DFT results

formula & symmetry & system & theory & remark & result \\
\hline
Cl-covered Si(001)-2×1 & - & neutral C atom on Si's site, 2.36 nm² cell & r2SCAN+rVV10 & this method missed its lab check & segregation energy from the ninth atomic layer to the top atomic layer (negative if favourable) 0.81 eV; segregation energy from the ninth atomic layer to the second atomic layer (negative if favourable) -0.52 eV; segregation energy from the ninth atomic layer to the third atomic layer (between the dimer rows) (negative if favourable) 0.39 eV; segregation energy from the ninth atomic layer to the third atomic layer (under a dimer row) (negative if favourable) -0.46 eV; segregation energy from the ninth atomic layer to the fourth atomic layer (between the dimer rows) (negative if favourable) 0.26 eV; segregation energy from the ninth atomic layer to the fourth atomic layer (under a dimer row) (negative if favourable) -0.42 eV \\
Si(111) covered by 1 ML H (one per top Si atom) & - & etch step (*Si)SiF3 + H2O(g) → *SiH + SiF3(OH)(g) (H2O breaking the last Si-Si back bond), 1.15 nm² surface cell & rev-vdW-DF2//r2SCAN+rVV10 & not checked against measurements & adsorption energy before reaction (negative if bound) -0.17 eV; reaction energy (from the separated reactants to the separated products) -0.75 eV; reaction energy (from the separated reactants to the adsorbed products, before desorption) -0.95 eV; desorption energy of the gaseous product 0.20 eV \\
non-crystalline In–Ga–Zn oxide with [In]:[Ga]:[Zn] = 1:1:4 & - & Zn atom (bonded to 4 O; 2.74 Å from the defect) at interstitial H (charge -1; as a hydroxyl; nearest metals Ga at 2.5 Å, Zn at 2.6 Å, Zn at 2.6 Å, In at 2.6 Å and Zn at 2.7 Å) & r2SCAN & not checked against measurements; a learned potential made the glass; it may ionize in a larger cell; metals trap two of the electrons, and in HSE06 such forms are almost never as stable as charge +1; without the cell's charged background, about 0.2 eV higher per unit of positive charge; with the core hole its sign may differ & initial-state Zn 1s binding-energy shift (relative to its element's mean in the defect-free film) -0.14 eV; initial-state Zn 1s binding-energy shift (relative to the same atom without the defect) 0.13 eV \\
S_ad on free-standing monolayer PdS$_{2}$ (pentagonal) & - & - & r2SCAN+rVV10 & not checked against measurements & formation energy when neutral (from α-S) 0.74 eV; formation energy when neutral (S-rich) 0.74 eV; formation energy when neutral (Pd-rich) 1.06 eV \\
amorphous indium-gallium oxide (1:2 In:Ga) & - & O atom (bonded to 3 Ga at 1.84 to 1.98 Å), non-defective cell, melt-quench realization 1 & LAK on r2SCAN geometries & such values missed their lab check; a learned potential made the glass & quadrupole coupling C_Q of ¹⁷O 3.67 MHz \\
Mo (110), bare & - & reaction MoO2Cl2 → MoO2Cl* + Cl* at a full inhibitor layer of butanal (bound by butanal → C4H7O* + ½ H2; 5.9 per nm²), 1.54 nm² supercell & optB88-vdW//r2SCAN+rVV10 & not checked against measurements; from a constrained structure, not a true saddle; the adsorbed precursor is ionized, so this holds only at about one per cell; the inhibitors move aside, over an unknown barrier & activation barrier (from the adsorbed state) 1.86 eV \\
amorphous gallium-zinc oxide (2:1 Ga:Zn) & - & O atom (bonded to 1 Ga and 2 Zn at 1.80 to 1.98 Å), non-defective cell, melt-quench realization 1 & HSE06 on r2SCAN geometries & such values missed their lab check; a learned potential made the glass & quadrupole coupling C_Q of ¹⁷O 5.08 MHz \\
α-quartz silica & P3$_{2}$21 & defect pair of nitrogen substituting for oxygen and arsenic substituting for silicon, charge -1, spin 1/2, about C1 symmetry, nucleus: O with 1 Si at 1.61 Å and 1 As at 1.80 Å, 1.8 Å from the atom with the most spin & r2SCAN on HSE06 geometries & this charge is never the stable one & quadrupole coupling eQVzz/h of ¹⁷O -7.00 MHz; net spin on the atom (in its Voronoi cell) 0.029 electrons \\
polar orthorhombic (Pca21) HfO$_{2}$ with La on 18.8% of the cation sites and compensating vacancies on 4.69% of the O sites & - & zero external stress, one Hf$_{26}$La$_{6}$O$_{61}$ SQS supercell, one domain, index 1 for the long axis and 3 for the polar axis, pointing along P relative to fluorite & HSE06 & not checked against measurements; the polar phase is strongly distorted & piezoelectric constant d33 -1.3 pm/V; piezoelectric constant d31 -2.8 pm/V; piezoelectric constant d32 -0.9 pm/V; piezoelectric constant d15 -0.2 pm/V; piezoelectric constant d24 3.9 pm/V; piezoelectric constant d33,f of a clamped film (along c) -2.44 pm/V \\
a-InGaZnO$_{4}$ model prepared by cooling at 3 K/ps & - & In atom (bonded to 5 O at 2.08 to 2.21 Å), non-defective cell, melt-quench realization 8 & r2SCAN with semicore states & such values missed their lab check, which had only other elements; a learned potential made the glass & quadrupole coupling C_Q of ¹¹⁵In 111 MHz \\
gaseous MoMeCl⁻ & - & anion of: chloro(methyl)molybdenum & ωB97M-V//ωB97X-D3(BJ) & - & ground-state spin multiplicity 6 \\
fluorinated m-HfO$_{2}$(001) with 7.6 bridging F/nm² & - & Mo atom (bonded to 2 O and 2 Cl, and to O of the surface) of intact adsorbed MoO2Cl2, 0.95 nm⁻² coverage & r2SCAN+rVV10 & one of several forms of this termination; the surface is metastable, as it has a lower form; partly dissociated, with a bond stretched by over 18% & shortest bond length Mo-O 1.66 Å; longest bond length Mo-O 1.76 Å; shortest bond length Mo-Cl 2.25 Å; longest bond length Mo-Cl 2.65 Å; bond length Mo-O (to the surface) 1.94 Å; height above the adsorbate-free surface's top heavy atom 1.5 Å \\
zirconium nitride & Fm-3m & silicon hopping between interstitial positions & RPBE on r2SCAN geometries & not checked against measurements & energy of the true interstitial above the lowest form, where it takes a host atom's site 1.74 eV \\
bare Cu(111) versus amorphous SiO2 with 4.1 Si-CH3 per nm² & - & initial uptake of (cyclopentadienyl)tris(dimethylamido)hafnium with no inhibitor, precursor partial pressure 10 Pa & transition-state theory on optB88-vdW//r2SCAN+rVV10 (no better than guessing on published processes) & r2SCAN+rVV10 missed its lab check on sticking probabilities; first steps on ideal surfaces, not a film's selectivity; one patch of a glass that a learned potential made; the limits are for a further step that takes 1 s or no time; the slab may have a lower form; this approach missed its lab check on selectivity; uptake on Cu(111) may be too high & lower limit of log10 of the uptake rate on Cu(111) over that on methylated SiO2 (150 °C) 9.7; lower limit of log10 of the uptake rate on Cu(111) over that on methylated SiO2 (250 °C) 8.4; lower limit of log10 of the uptake rate on Cu(111) over that on methylated SiO2 (350 °C) 7.2; upper limit of log10 of the uptake rate on Cu(111) over that on methylated SiO2 (150 °C) 13.2; upper limit of log10 of the uptake rate on Cu(111) over that on methylated SiO2 (250 °C) 13.8; upper limit of log10 of the uptake rate on Cu(111) over that on methylated SiO2 (350 °C) 13.8 \\
Ga$_{2}$Se$_{3}$ monolayer in the α-In$_{2}$Se$_{3}$ structural family & - & under -4% biaxial strain, homogeneous polarization switching with fixed lattice constants & PBEsol & not checked against measurements; the gap closes away from the polar form, so it's sensitive to the k-mesh & switching barrier 44.50 meV per 5-atom cell \\
amorphous SiBCN containing 8 atomic percent hydrogen (modeled as Si$_{28}$B$_{24}$N$_{54}$C$_{8}$H$_{10}$) & - & one HF molecule, most stable site in a single supercell, center 2.08 Å from the nearest unperturbed host atom, shortest guest–host distance d(H–N) = 1.63 Å & r2SCAN on r2SCAN+rVV10 geometries & not checked against measurements; the glass is a bond-switching model; for the intact gas, which may also react with the glass & solution energy (from the free gas, negative if bound) -0.56 eV \\